{"compound": "amorphous oxide of Ga and Zn in the atomic ratio 5:1", "system": "Ga atom (bonded to 5 O at 1.86 to 2.10 Å), quenched structure 4, no defects", "method": "DFT-r2SCAN", "remark": "such values missed their lab check; a learned potential made the glass; the sign means little, as η is near 1", "⁷¹Ga quadrupole coupling C_Q (eQV_zz/h) [MHz]": -8.4, "quadrupole asymmetry parameter η": 0.92}